Simulation summary

At the PBEsol level, CsLiZnTe2 (space group P3m1) shows an E$_f$ of -0.80 eV atom⁻¹.
At the r²SCAN level, In2 Sn1 Te5 (space group No. 1) shows an E$_f$ of -0.27 eV atom⁻¹.
According to rVV10, Hf2 S3 Se3 Ti1 (space group No. 156) has a lowest zone-center optical phonon frequency (negative if imaginary) of -51.66 1/cm.
According to PET-OMat-S (machine-learned potential), C1 Hf1 Nb1 (space group No. 69) has a Hill shear modulus of 112.8 GPa, a Young's modulus (Voigt–Reuss–Hill average) of 288.1 GPa, a polycrystalline Poisson's ratio ν (Hill average) of 0.277, a polycrystalline P-wave velocity of 5.700 km/s, a polycrystalline shear wave velocity of 3.167 km/s and a Debye temperature Θ$_D$ from the average sound velocity of 436.3 K.